ZnPd₁₅Th₄ (P4/mmm)
functional: BEEF-vdW
heat of formation: -0.84 eV per atom

Bi3FeNb12O36 (P1)
functional: r2SCAN
remark: the magnetic order is undecided
total magnetic moment per atom: 0.10 Bohr magnetons per atom

CrF3 (R-3c)
functional: r2SCAN+U, with faces that a learned potential relaxed and DFT didn't
E_f (5 nm NP, from slabs relaxed by MLIP, not DFT): -2.936 eV per atom

GaAsSe₃ (Cmc2₁)
functional: rev-vdW-DF2
total magnetic moment per atom: 0.00 Bohr magnetons per atom

cubic spinel V₂ZnO₄ (211)
functional: r2SCAN
E_surf: 1.60 J m-2

MoZr₆Y₁₇O₃₆ (P1)
functional: r2SCAN
ρ: 5.24 g/cm³
E_hull (compound itself excluded from the hull): 130 meV/atom
cohesive energy (E_coh): 7.15 eV per atom

Ca2Pt7InP3 (I-4m2)
functional: r2SCAN
atomic volume: 17.1 Å³/atom

Ta₈Mg₁₅PbN₂₄ (P1)
functional: HSE06 with spin-orbit coupling
HSE06+SOC band gap: 2.55 eV
HSE06 spin-splitting energy ΔE at the VBM: 2 meV
HSE06 k-linear spin-splitting coefficient at the VBM: 0.05 eV Å
HSE06 Rashba fraction of the VBM spin texture: 0.00 %
conduction-band-edge spin splitting calculated with HSE06: 94 meV
coefficient of the k-linear term in the conduction-band-edge spin splitting calculated with HSE06: 0.49 eV Å

La2AuP2O (C2/m), (20-3) surface
functional: r2SCAN
work function Φ: 3.51 eV

milotaite (PdSbSe)
functional: r2SCAN
ρ: 7.82 g/cm³
E_hull (compound itself excluded from the hull): -71 meV/atom
cohesive energy (E_coh): 3.50 eV per atom
density of states at the Fermi level: 0.42 per eV per atom
lab value: density = 8.09 g/cm³ (milotaite, calculated from X-ray cell)

Ca₄SiN₄ (P2₁/c)
functional: r2SCAN
total magnetic moment per atom: 0.00 Bohr magnetons per atom

InAcCa (0001) (P6₃/mmc)
functional: r2SCAN
work function Φ: 2.68 eV

NiCaGe (P4/nmm)
functional: r2SCAN
ρ: 4.98 g/cm³
E_hull (compound itself excluded from the hull): 22 meV/atom
cohesive energy (E_coh): 4.10 eV per atom
density of states at the Fermi level: 0.69 per eV per atom

TaGdNaKO₅ (101) (P4/nmm)
functional: r2SCAN
ionisation energy: 4.29 eV

AlSc (Cmcm)
functional: r2SCAN
atomic volume: 20.1 Å³/atom

FeCuBi₂O₆ (R3)
functional: r2SCAN+U
maximum local moment m_max: 3.78 Bohr magnetons
saturation magnetic polarisation Js: 0.29 T